Calculated properties

## the reaction Ru(Cp)* → Ru(cyclo[CCHCHCHCH])* + H* on Ru(0001) precovered with 3.9 O per nm², 1.02 nm² cell
r2SCAN+rVV10//rev-vdW-DF2 results
remark: this method puts whole depositions too far uphill
energy change of the surface reaction, each species adsorbed on its own: 0.58 eV

## elementary step SiH4* + Br* → SiH3* + HBr* on Mo(111)
r2SCAN+rVV10//rev-vdW-DF2 results
remark: not checked against measurements
energy change of the surface reaction, each species adsorbed on its own: 0.71 eV